DFT results

Task: estimate the DD-r2SCAN result for interstitial Ta in monoclinic HfO2 in P21/c (net spin 0 μB at charge +1 and 1 μB at charge 0).
Answer: generalised configuration coordinate offset ΔQ between the +1 and 0 charge states 5.93 amu^½ Å and maximum displacement of any atom between the q = +1 and q = 0 geometries 0.46 angstrom